Calculated properties

Ga$_4$Ir$_4$Sr$_3$ in I$\bar{4}$2m, $\mathrm{Sn_{Ga}}$ defect, site fraction 1/12 by DFT (r2SCAN) -> density of states within about 0.4 eV of the Fermi level 0.522 states/eV per atom
Sc$_4$GeTe$_3$ in Cmmm, $\mathrm{As_{Ge}}$ defect, site fraction 1/4 by DFT (LDA) -> density of states within about 0.4 eV of the Fermi level 0.540 states/eV per atom
Ga$_6$Rh$_4$Y in P$\bar{6}$m2, $\mathrm{Au_{Rh}}$ defect (10-fold site), site fraction 1/12 by DFT-PBEsol -> density of states within about 0.4 eV of the Fermi level 0.414 states/eV per atom
Si$_7$C in Cm, $\mathrm{Ga_{C}}$ defect (site 2 of 2), site fraction 1/4 by GFN1-xTB (tight binding) -> density of states within about 0.4 eV of the Fermi level 0.242 states/eV per atom